Relaxed structures from a DFT study of interstitial H near the interface of SiO2 on Si(111)

They can include metastable forms and reference structures, such as a clean host or a free molecule. Learned potentials proposed many of the starting structures, and made any amorphous part.

A periodic cell (H7O85Si182, net moment 1 μB), relaxed in r2SCAN:
274
Lattice="11.5491 0 0 0 13.3358 0 -0.2515 0.7446 30.4363" pbc="T T T"
Si 9.548 3.63 0.547
Si 7.663 0.191 0.675
Si 11.449 0.282 0.701
Si 1.952 3.445 0.734
Si 0.034 6.915 0.719
Si 3.758 6.935 0.73
Si 1.855 10.28 0.714
Si 5.602 10.338 0.673
Si 9.582 10.256 0.664
Si 3.787 0.38 0.797
Si 5.678 3.605 0.804
Si 7.612 6.867 0.829
Si 7.585 9.175 1.346
Si 7.654 2.467 1.377
Si 11.457 2.51 1.437
Si 1.857 12.519 1.446
Si 1.896 5.719 1.465
Si 9.61 5.818 1.456
Si 11.493 9.145 1.483
Si 3.754 9.156 1.512
Si 5.695 12.526 1.488
Si 9.572 12.458 1.506
Si 5.664 5.82 1.572
Si 3.825 2.505 1.741
Si 7.624 9.17 3.748
Si 7.658 2.483 3.769
Si 11.48 2.503 3.812
Si 1.882 5.782 3.832
Si 9.594 5.816 3.816
Si 11.488 9.152 3.835
Si 1.859 12.506 3.814
Si 5.711 12.51 3.842
Si 9.571 12.482 3.849
Si 5.695 5.83 3.902
Si 3.784 9.161 3.857
Si 3.804 2.499 4.03
Si 1.836 1.376 4.649
Si 9.564 1.379 4.604
Si 7.653 4.708 4.585
Si 11.496 4.708 4.631
Si 1.861 8.022 4.603
Si 5.721 8.067 4.624
Si 9.544 8.051 4.585
Si 3.781 11.396 4.616
Si 7.633 11.373 4.6
Si 11.497 11.377 4.619
Si 5.756 1.379 4.66
Si 3.787 4.731 4.716
Si 7.657 4.721 6.947
Si 1.849 1.376 7.005
Si 5.746 1.381 7.005
Si 9.568 1.384 6.964
Si -0.049 4.718 6.979
Si 3.796 4.729 7.043
Si 1.873 8.037 6.96
Si 5.729 8.064 6.98
Si 9.56 8.052 6.959
Si -0.053 11.383 6.97
Si 3.796 11.397 6.972
Si 7.647 11.378 6.961
Si 9.569 3.609 7.743
Si 1.872 10.266 7.729
Si 3.797 0.282 7.772
Si 7.657 0.259 7.768
Si 11.472 0.262 7.778
Si 1.862 3.605 7.778
Si 5.743 3.614 7.759
Si -0.057 6.942 7.754
Si 7.642 6.939 7.766
Si 3.801 6.955 7.779
Si 5.72 10.285 7.759
Si 9.569 10.273 7.755
Si -0.077 0.266 10.135
Si 3.801 0.288 10.138
Si 7.651 0.268 10.119
Si 1.87 3.613 10.124
Si 5.756 3.621 10.106
Si 9.575 3.62 10.091
Si -0.04 6.946 10.117
Si 3.809 6.948 10.129
Si 7.646 6.946 10.134
Si 1.879 10.27 10.075
Si 5.728 10.286 10.113
Si 9.578 10.284 10.119
Si -0.069 2.501 10.882
Si 3.82 2.539 10.877
Si 7.67 2.494 10.89
Si 1.888 5.831 10.916
Si 5.72 5.825 10.934
Si 9.58 5.838 10.892
Si -0.039 9.173 10.887
Si 3.798 9.174 10.881
Si 7.653 9.18 10.903
Si 1.863 12.482 10.868
Si 5.726 12.499 10.918
Si 9.545 12.496 10.947
Si -0.062 2.507 13.225
Si 7.69 2.501 13.241
Si 3.838 2.57 13.222
Si 9.595 5.846 13.244
Si -0.027 9.18 13.242
Si 3.805 9.173 13.224
Si 1.855 12.475 13.213
Si 1.906 5.828 13.281
Si 5.724 5.817 13.305
Si 7.666 9.188 13.262
Si 5.724 12.499 13.28
Si 9.52 12.509 13.318
Si 1.91 1.399 13.833
Si 5.737 1.419 13.974
Si -0.035 4.722 14.024
Si 7.684 4.718 14.027
Si 1.899 8.056 14.032
Si 5.732 8.068 13.985
Si 9.599 8.074 14.016
Si -0.097 11.4 14.032
Si 3.781 11.382 14.02
Si 9.591 1.405 14.109
Si 3.8 4.744 14.206
Si 7.607 11.371 14.169
Si 1.948 1.383 16.117
Si 5.731 1.431 16.3
Si 5.767 8.058 16.315
Si -0.014 4.73 16.371
Si 7.703 4.732 16.372
Si 1.904 8.064 16.39
Si 9.616 8.057 16.362
Si 3.739 11.379 16.369
Si 11.386 11.403 16.387
Si 9.616 1.425 16.501
Si 7.551 11.347 16.591
Si 3.797 4.739 16.67
Si 7.689 6.959 17.041
Si 0.088 13.648 17.041
Si 3.818 13.624 17.022
Si 1.758 10.302 17.076
Si 7.607 13.657 17.128
Si 1.815 3.477 17.164
Si 5.816 3.608 17.212
Si -0.017 6.949 17.155
Si 9.632 3.685 17.258
Si 3.868 7.078 17.275
Si 5.544 10.188 17.28
Si 9.513 10.214 17.28
H 3.789 13.683 18.503
O 0.569 13.777 18.624
O 7.362 0.519 18.749
O 1.494 3.007 18.733
O 1.573 10.313 18.703
O 6.087 3.534 18.849
O 9.782 3.854 18.904
O 4.11 7.475 18.926
O 5.158 9.915 18.894
O 9.55 9.977 18.931
O 6.333 6.174 19.194
H 5.459 6.607 19.174
Si 1.165 1.638 19.541
Si 0.037 6.841 19.499
Si 6.382 4.724 19.915
H 1.059 5.858 19.933
Si 4.448 8.808 19.864
O 10.105 6.276 19.994
O 7.874 11.639 20.04
O 0.473 8.311 20.104
Si 1.499 9.578 20.13
Si 7.97 13.249 20.098
Si 9.489 4.77 20.22
O 9.511 13.692 20.243
O 2.502 1.126 20.287
Si 8.841 10.374 20.333
O 7.893 4.653 20.492
O 3.03 9.209 20.513
O 0.045 1.888 20.672
O 5.167 4.629 20.996
O 7.929 9.201 20.967
O 5.436 8.528 21.132
O 1.005 10.679 21.19
Si 10.543 0.875 21.367
O 9.941 10.746 21.444
O 7.179 13.814 21.355
O 4.748 1.437 21.533
O 10.217 4.225 21.548
Si 3.151 1.516 21.703
Si 6.686 9.119 22.005
Si 11.333 11.308 22.02
O 11.307 12.922 21.971
O 2.7 3.02 22.14
Si 6.009 0.873 22.354
O 9.801 1.781 22.496
Si 5.042 5.207 22.501
O 1.385 7.073 22.592
O 6.363 10.576 22.634
O 6.494 5.89 22.692
Si 10.379 3.271 22.835
O 3.827 6.25 22.781
O 2.644 13.827 22.861
H 0.653 7.562 22.977
O 0.352 3.044 23.25
O 5.547 12.942 23.215
O 7.08 8.257 23.329
O 6.59 1.981 23.362
Si 1.893 3.346 23.52
O -0.044 10.831 23.543
O 4.933 4.013 23.583
Si 2.424 6.354 23.606
Si 6.04 11.564 23.866
O 2.033 4.851 24.005
Si 6.962 6.775 23.952
O 9.708 3.968 24.114
Si 2.307 0.744 24.436
Si 6.014 3.095 24.356
O 8.371 6.236 24.565
O 2.428 2.341 24.677
O 0.789 13.645 24.727
O 4.819 11.039 24.779
O 7.314 11.822 24.849
H 9.889 13.119 24.837
O 7.267 3.923 24.907
Si 0.707 10.594 24.943
O 2.284 10.915 24.897
O 5.766 6.589 25.048
O 2.371 7.118 25.042
Si 8.658 4.704 25.067
O 0.602 9.028 25.279
O 3.348 13.255 25.354
O 5.234 2.479 25.621
Si 3.545 11.66 25.559
Si 11.117 13.081 25.629
O 0.005 11.559 26.033
Si 1.471 7.94 26.101
Si 7.507 12.035 26.448
O 9.158 4.677 26.605
Si 5.718 6.227 26.631
O 7.441 13.6 26.849
O 8.916 11.367 26.899
O 5.76 4.658 27.003
O 0.329 7.151 26.959
O 10.91 13.966 26.955
Si 5.139 3.163 27.084
O 7.047 6.957 27.148
O 2.481 8.595 27.186
O 6.341 11.28 27.241
O 3.738 11.411 27.151
O 4.365 6.779 27.287
O 3.636 3.263 27.623
O 8.512 2.428 27.765
O 10.962 3.154 27.821
O 10.604 9.399 27.755
O 1.557 1.724 27.91
Si 9.452 3.724 27.884
Si 7.352 1.363 28.035
Si -0.043 1.643 28.048
Si 3.771 8.079 28.018
O 4.911 9.217 28.01
Si 5.005 10.828 27.983
O 5.967 2.192 28.069
O 9.463 7.07 28.11
Si 10.894 7.819 28.068
Si 9.278 10.293 28.056
O 8.038 9.245 28.158
Si 7.954 7.633 28.266
Si 2.665 2.585 28.708
O 9.23 4.446 29.321
O 11.078 1.067 29.494
O 0.019 7.669 29.521
O 3.381 7.696 29.525
O 9.438 11.085 29.452
O 5.053 11.352 29.502
O 7.507 14.001 29.48
O 3.484 1.526 29.628
O 1.959 3.772 29.579
O 7.252 7.267 29.658
H 1.619 10.989 29.657
H 5.252 4.392 29.762

A periodic cell (H7O85Si182, charge +1), relaxed in r2SCAN:
274
Lattice="11.5491 0 0 0 13.3358 0 -0.2515 0.7446 30.4363" pbc="T T T"
Si 9.54 3.631 0.561
Si 7.618 0.201 0.654
Si 11.436 0.284 0.685
Si 1.952 3.452 0.731
Si 0.03 6.903 0.727
Si 3.754 6.934 0.729
Si 1.85 10.276 0.709
Si 5.605 10.338 0.687
Si 9.585 10.261 0.669
Si 3.778 0.389 0.772
Si 5.67 3.598 0.806
Si 7.612 6.856 0.831
Si 7.587 9.168 1.339
Si 7.644 2.465 1.385
Si 11.455 2.509 1.431
Si 1.846 12.52 1.424
Si 1.895 5.718 1.475
Si 9.606 5.813 1.475
Si 11.49 9.138 1.481
Si 3.749 9.154 1.51
Si 5.672 12.526 1.5
Si 9.544 12.47 1.478
Si 5.658 5.815 1.568
Si 3.816 2.5 1.741
Si 7.614 9.157 3.744
Si 7.642 2.471 3.776
Si 11.468 2.493 3.809
Si 1.871 5.772 3.84
Si 9.582 5.804 3.83
Si 11.475 9.14 3.832
Si 1.845 12.497 3.801
Si 9.547 12.477 3.83
Si 5.683 5.819 3.9
Si 3.77 9.15 3.856
Si 5.688 12.498 3.854
Si 3.789 2.486 4.031
Si 1.821 1.362 4.649
Si 9.551 1.368 4.602
Si 7.638 4.696 4.589
Si 11.485 4.695 4.637
Si 1.847 8.013 4.604
Si 9.531 8.041 4.586
Si 5.708 8.056 4.621
Si 3.756 11.381 4.624
Si 7.617 11.361 4.596
Si 11.476 11.37 4.603
Si 5.739 1.366 4.665
Si 3.775 4.718 4.717
Si 1.83 1.357 7.007
Si 5.725 1.359 7.009
Si 9.549 1.366 6.965
Si 3.778 4.709 7.045
Si 7.638 4.702 6.951
Si 11.482 4.699 6.987
Si 1.851 8.022 6.961
Si 5.709 8.048 6.979
Si 9.542 8.037 6.96
Si 3.765 11.373 6.987
Si 7.627 11.357 6.962
Si 11.472 11.367 6.961
Si 9.549 3.59 7.747
Si 1.834 10.243 7.748
Si 7.638 0.237 7.766
Si 11.452 0.242 7.778
Si 3.775 0.259 7.777
Si 1.845 3.585 7.783
Si 5.723 3.592 7.759
Si 3.779 6.938 7.773
Si 7.622 6.922 7.762
Si 11.472 6.927 7.754
Si 5.698 10.266 7.765
Si 9.552 10.255 7.76
Si 3.775 0.256 10.143
Si 1.849 3.587 10.131
Si 5.731 3.588 10.104
Si 9.551 3.593 10.097
Si -0.064 6.926 10.117
Si 3.781 6.925 10.121
Si 7.624 6.925 10.13
Si 1.827 10.235 10.104
Si 5.702 10.261 10.124
Si 9.557 10.259 10.128
Si 7.63 13.572 10.118
Si 11.449 13.575 10.136
Si 3.798 2.505 10.881
Si 7.645 2.459 10.887
Si 11.458 2.474 10.883
Si 1.861 5.811 10.913
Si 5.694 5.799 10.908
Si 9.559 5.817 10.885
Si -0.09 9.129 10.95
Si 3.763 9.148 10.879
Si 7.633 9.156 10.908
Si 1.833 12.453 10.877
Si 5.704 12.475 10.926
Si 9.525 12.47 10.954
Si -0.084 2.473 13.226
Si 3.815 2.521 13.227
Si 7.662 2.451 13.237
Si 9.578 5.818 13.234
Si 3.758 9.149 13.221
Si 1.823 12.437 13.222
Si 1.873 5.806 13.279
Si 5.692 5.784 13.271
Si -0.106 9.121 13.335
Si 7.646 9.164 13.27
Si 5.703 12.473 13.292
Si 9.5 12.479 13.327
Si 1.881 1.36 13.845
Si 5.7 8.04 13.927
Si 5.714 1.386 14.013
Si -0.06 4.689 14.022
Si 7.662 4.683 13.952
Si 3.757 11.355 14.02
Si 9.571 1.375 14.117
Si 1.867 8.025 14.065
Si 9.499 7.994 14.14
Si 11.422 11.364 14.065
Si 3.77 4.71 14.167
Si 7.588 11.348 14.183
Si 1.919 1.336 16.129
Si 5.693 8.064 16.245
Si 7.687 4.625 16.276
Si 5.706 1.376 16.352
Si -0.03 4.696 16.368
Si 1.824 8.061 16.437
Si 3.717 11.348 16.366
Si 11.351 11.363 16.42
Si 9.601 1.392 16.51
Si 9.448 7.933 16.545
Si 3.769 4.685 16.617
Si 7.552 11.331 16.608
Si 3.785 13.579 17.046
Si 1.741 10.304 17.118
Si 0.062 13.616 17.083
Si 1.794 3.438 17.162
Si 5.796 3.586 17.163
Si 7.406 6.755 17.164
Si -0.073 6.899 17.185
Si 3.818 7.025 17.161
Si 7.606 13.637 17.184
Si 9.622 3.651 17.255
Si 5.547 10.189 17.26
Si 9.481 10.151 17.321
H 3.749 13.607 18.526
O 1.515 2.997 18.741
O 6.707 6.403 18.724
O 0.549 13.783 18.66
O 7.425 0.527 18.808
O 6.131 3.763 18.787
O 1.593 10.365 18.751
O 9.757 3.867 18.897
H 5.348 6.986 18.892
O 4.406 7.408 18.925
O 5.224 9.916 18.895
O 9.558 9.927 18.966
Si 0.139 6.819 19.509
Si 1.196 1.631 19.564
Si 6.532 5.043 19.689
H 1.212 5.875 19.901
Si 4.568 8.834 19.905
O 10.237 6.253 20.052
O 0.526 8.305 20.095
Si 1.553 9.562 20.142
O 7.982 11.659 20.079
Si 9.539 4.787 20.223
Si 8.036 13.269 20.166
O 2.543 1.101 20.275
O 7.936 4.885 20.436
O 3.081 9.081 20.415
Si 8.92 10.38 20.382
O 9.552 13.769 20.352
O 0.12 1.916 20.728
O 5.287 5.286 20.699
O 8.003 9.238 21.067
O 5.528 8.575 21.175
O 1.144 10.615 21.28
Si 10.646 0.887 21.446
O 10.076 10.734 21.428
O 7.205 13.776 21.417
O 4.783 1.414 21.534
O 10.127 4.146 21.557
Si 3.183 1.483 21.703
O -0.111 12.905 21.935
Si -0.101 11.296 22.047
O 2.733 2.985 22.126
Si 6.749 9.203 22.092
Si 5.171 5.5 22.314
Si 6.04 0.898 22.395
O 6.621 6.121 22.649
O 1.384 6.897 22.585
O 6.359 10.678 22.615
O 10.007 1.759 22.659
O 3.924 6.456 22.733
Si 10.433 3.318 22.9
O 2.67 13.795 22.856
H 0.607 7.303 22.978
O 5.1 4.121 23.145
O 6.634 2.045 23.346
O 0.431 3.383 23.251
O 5.572 13.019 23.322
Si 1.999 3.398 23.521
O 7.108 8.417 23.471
Si 2.539 6.377 23.604
O -0.008 10.861 23.581
Si 6.058 11.61 23.905
O 2.41 4.841 24.049
Si 7.026 6.888 24.006
Si 6.009 3.267 24.174
O 9.705 3.995 24.154
Si 2.293 0.728 24.421
O 8.433 6.326 24.602
O 2.393 2.321 24.66
O 0.767 13.637 24.681
O 7.232 4.072 24.817
O 4.836 11.061 24.797
O 2.312 10.892 24.931
O 7.355 11.79 24.863
H 9.883 13.075 24.852
O 5.796 6.603 25.039
O 2.389 7.177 25.01
Si 0.73 10.602 24.987
Si 8.655 4.77 25.076
O 0.588 9.04 25.31
O 5.07 2.788 25.392
O 3.324 13.257 25.367
Si 3.558 11.669 25.585
Si 11.119 13.084 25.63
Si 1.484 7.955 26.103
O 0.045 11.583 26.072
Si 7.557 12.008 26.46
O 9.098 4.686 26.625
Si 5.734 6.263 26.634
O 7.53 13.576 26.836
O 10.92 0.671 26.928
Si 5.094 3.236 26.949
O 8.959 11.324 26.899
O 5.79 4.7 27.025
O 0.361 7.138 26.96
O 7.052 7.021 27.139
O 2.489 8.616 27.189
O 3.77 11.435 27.173
O 4.369 6.808 27.264
O 6.377 11.281 27.261
O 3.622 3.307 27.579
O 5.915 2.134 27.784
O 8.479 2.447 27.815
O 10.935 3.178 27.815
O 10.642 9.383 27.787
O 1.553 1.765 27.91
Si 9.423 3.739 27.903
Si 7.315 1.365 27.977
Si -0.048 1.674 28.038
Si 3.778 8.095 28.022
O 4.922 9.23 28.027
Si 5.034 10.84 28.001
O 9.478 7.06 28.084
Si 10.918 7.795 28.072
Si 9.32 10.282 28.082
O 8.075 9.246 28.222
Si 7.977 7.634 28.279
Si 2.678 2.624 28.687
O 9.22 4.468 29.338
O 11.069 1.081 29.478
O 0.023 7.619 29.531
O 3.386 7.691 29.523
O 9.473 11.107 29.459
O 5.074 11.364 29.517
O 7.353 14.051 29.452
O 3.507 1.567 29.607
O 1.978 3.805 29.572
O 7.276 7.231 29.661
H 1.613 10.973 29.652
H 5.254 4.363 29.761

A periodic cell (H7O85Si182, charge +1), relaxed in r2SCAN:
274
Lattice="11.5491 0 0 0 13.3358 0 -0.2515 0.7446 30.4363" pbc="T T T"
Si 9.529 3.623 0.565
Si 7.612 0.193 0.656
Si 11.429 0.278 0.689
Si 1.941 3.446 0.738
Si 0.019 6.898 0.728
Si 3.744 6.925 0.73
Si 1.841 10.27 0.71
Si 5.596 10.333 0.685
Si 9.576 10.257 0.668
Si 3.769 0.383 0.779
Si 5.661 3.592 0.81
Si 7.6 6.85 0.832
Si 7.578 9.163 1.34
Si 7.633 2.457 1.389
Si 11.444 2.503 1.437
Si 1.839 12.514 1.428
Si 1.884 5.713 1.479
Si 9.595 5.807 1.475
Si 3.741 9.148 1.508
Si 11.481 9.133 1.482
Si 5.665 12.521 1.501
Si 9.538 12.465 1.482
Si 5.648 5.809 1.572
Si 3.807 2.495 1.746
Si 7.607 9.153 3.745
Si 7.635 2.466 3.78
Si 11.461 2.488 3.814
Si 1.863 5.768 3.843
Si 9.574 5.8 3.831
Si 11.468 9.136 3.833
Si 1.838 12.492 3.804
Si 9.542 12.473 3.834
Si 5.675 5.814 3.904
Si 3.764 9.146 3.856
Si 5.682 12.493 3.855
Si 3.782 2.482 4.036
Si 9.544 1.364 4.606
Si 7.631 4.692 4.592
Si 11.477 4.691 4.64
Si 1.84 8.009 4.606
Si 9.524 8.037 4.588
Si 5.701 8.052 4.622
Si 3.751 11.376 4.626
Si 7.611 11.357 4.599
Si 11.471 11.365 4.606
Si 1.814 1.358 4.652
Si 5.733 1.361 4.669
Si 3.768 4.714 4.72
Si 1.825 1.354 7.01
Si 5.72 1.356 7.013
Si 9.545 1.363 6.969
Si 3.773 4.707 7.048
Si 7.633 4.699 6.954
Si 11.477 4.697 6.99
Si 1.847 8.02 6.963
Si 5.705 8.046 6.98
Si 9.538 8.034 6.962
Si 3.762 11.37 6.988
Si 7.623 11.355 6.964
Si 11.468 11.365 6.964
Si 9.544 3.587 7.75
Si 1.831 10.241 7.749
Si 7.634 0.235 7.77
Si 11.448 0.239 7.781
Si 3.771 0.257 7.78
Si 1.84 3.583 7.785
Si 5.718 3.589 7.762
Si 3.775 6.936 7.775
Si 7.618 6.92 7.764
Si 11.468 6.925 7.756
Si 5.694 10.264 7.767
Si 9.548 10.253 7.761
Si 3.773 0.257 10.147
Si 1.847 3.587 10.133
Si 5.728 3.588 10.107
Si 9.549 3.592 10.1
Si -0.066 6.925 10.12
Si 3.779 6.925 10.124
Si 7.622 6.924 10.133
Si 1.827 10.235 10.106
Si 5.7 10.261 10.125
Si 9.556 10.258 10.13
Si 7.628 13.572 10.123
Si 11.447 13.574 10.139
Si 3.795 2.506 10.886
Si 7.643 2.461 10.89
Si 11.456 2.474 10.886
Si 1.859 5.81 10.916
Si 5.692 5.797 10.912
Si 9.557 5.817 10.887
Si -0.09 9.13 10.95
Si 3.762 9.148 10.88
Si 7.632 9.156 10.909
Si 1.832 12.453 10.881
Si 5.702 12.474 10.928
Si 9.523 12.469 10.957
Si -0.083 2.474 13.229
Si 3.813 2.529 13.233
Si 7.662 2.453 13.242
Si 9.579 5.818 13.237
Si 3.757 9.151 13.222
Si 1.825 12.439 13.226
Si 1.876 5.809 13.282
Si 5.688 5.784 13.276
Si -0.095 9.125 13.334
Si 7.645 9.167 13.271
Si 5.702 12.473 13.293
Si 9.501 12.479 13.33
Si 1.883 1.362 13.849
Si 5.7 8.041 13.926
Si 5.712 1.387 14.009
Si -0.057 4.69 14.024
Si 7.661 4.687 13.957
Si 3.758 11.355 14.025
Si 9.572 1.376 14.118
Si 1.871 8.026 14.073
Si 9.506 8 14.127
Si 11.425 11.367 14.068
Si 3.768 4.715 14.183
Si 7.587 11.35 14.186
Si 1.924 1.34 16.133
Si 5.672 8.067 16.243
Si 5.706 1.375 16.346
Si 7.689 4.614 16.288
Si -0.023 4.699 16.369
Si 1.857 8.053 16.441
Si 3.721 11.345 16.372
Si 11.362 11.366 16.424
Si 9.603 1.39 16.51
Si 9.489 7.955 16.533
Si 3.766 4.716 16.635
Si 7.549 11.333 16.61
Si 3.787 13.578 17.048
Si 7.444 6.786 17.074
Si 1.747 10.294 17.122
Si 0.066 13.618 17.084
Si 1.803 3.443 17.166
Si 5.778 3.586 17.153
Si -0.049 6.903 17.186
Si 7.605 13.64 17.182
Si 9.634 3.648 17.257
Si 3.84 7.047 17.27
Si 5.549 10.186 17.276
Si 9.485 10.169 17.323
H 3.755 13.614 18.528
O 1.509 3.002 18.745
O 6.665 6.413 18.746
O 0.546 13.787 18.662
O 7.417 0.533 18.805
O 6.119 3.748 18.785
H 5.764 6.907 18.82
O 1.603 10.353 18.755
O 9.765 3.857 18.901
O 4.359 7.421 18.899
O 5.223 9.903 18.9
O 9.555 9.939 18.967
Si 0.153 6.819 19.512
Si 1.189 1.636 19.566
Si 6.498 4.991 19.724
H 1.218 5.866 19.905
Si 4.546 8.78 19.872
O 10.246 6.25 20.047
O 0.54 8.301 20.102
O 7.966 11.663 20.079
Si 9.545 4.789 20.217
Si 1.566 9.562 20.154
Si 8.027 13.272 20.163
O 2.537 1.106 20.277
O 9.545 13.768 20.343
O 7.935 4.907 20.397
Si 8.905 10.384 20.381
O 3.093 9.108 20.457
O 0.11 1.918 20.728
O 5.262 5.235 20.725
O 7.989 9.233 21.05
O 5.528 8.522 21.142
O 1.125 10.619 21.277
Si 10.636 0.886 21.441
O 10.055 10.737 21.435
O 7.201 13.791 21.412
O 4.775 1.419 21.538
O 10.095 4.149 21.566
Si 3.175 1.485 21.706
O -0.125 12.905 21.935
Si -0.118 11.295 22.047
O 2.723 2.987 22.131
Si 6.725 9.174 22.065
Si 5.149 5.473 22.342
Si 6.029 0.887 22.395
O 1.367 6.89 22.591
O 6.328 10.642 22.608
O 9.989 1.755 22.652
O 6.609 6.079 22.655
O 3.908 6.438 22.747
Si 10.417 3.311 22.902
O 2.659 13.796 22.856
H 0.603 7.325 22.979
O 0.417 3.375 23.243
O 5.075 4.098 23.177
O 5.559 12.992 23.297
O 6.616 2.022 23.365
O 7.101 8.387 23.443
Si 1.982 3.394 23.524
Si 2.518 6.371 23.613
O -0.024 10.859 23.581
Si 6.039 11.584 23.892
Si 7.018 6.87 23.999
O 2.384 4.836 24.06
Si 5.995 3.244 24.197
O 9.695 3.979 24.164
Si 2.282 0.723 24.422
O 8.423 6.309 24.601
O 2.378 2.317 24.662
O 0.756 13.63 24.681
O 7.222 4.053 24.826
O 4.818 11.049 24.794
O 2.295 10.888 24.934
O 7.335 11.776 24.854
H 9.87 13.081 24.857
O 5.788 6.594 25.037
O 2.373 7.174 25.016
Si 0.713 10.599 24.987
Si 8.643 4.756 25.083
O 0.571 9.036 25.311
O 5.064 2.765 25.419
O 3.314 13.251 25.364
Si 3.544 11.662 25.583
Si 11.107 13.082 25.632
Si 1.466 7.952 26.107
O 0.027 11.579 26.072
Si 7.536 11.997 26.452
O 9.086 4.678 26.632
Si 5.723 6.261 26.633
O 7.502 13.566 26.833
O 10.915 0.668 26.932
O 8.939 11.318 26.897
Si 5.09 3.233 26.97
O 5.782 4.699 27.03
O 0.342 7.134 26.962
O 7.037 7.025 27.139
O 2.471 8.61 27.195
O 3.755 11.43 27.172
O 4.355 6.806 27.258
O 6.359 11.265 27.252
O 3.617 3.309 27.596
O 5.914 2.138 27.811
O 8.48 2.428 27.806
O 10.93 3.174 27.82
O 10.625 9.379 27.788
O 1.548 1.762 27.912
Si 9.414 3.727 27.906
Si 7.309 1.354 27.98
Si -0.053 1.671 28.042
Si 3.761 8.087 28.024
O 4.902 9.224 28.036
Si 5.018 10.833 28.001
O 9.461 7.056 28.091
Si 10.901 7.791 28.075
Si 9.303 10.28 28.083
O 8.059 9.244 28.232
Si 7.961 7.632 28.283
Si 2.669 2.62 28.696
O 9.204 4.452 29.341
O 11.065 1.077 29.481
O 0.01 7.617 29.532
O 3.373 7.674 29.523
O 9.462 11.107 29.459
O 5.067 11.364 29.515
O 7.357 14.039 29.455
O 3.496 1.56 29.613
O 1.964 3.798 29.58
O 7.259 7.224 29.663
H 1.603 10.97 29.654
H 5.244 4.356 29.765
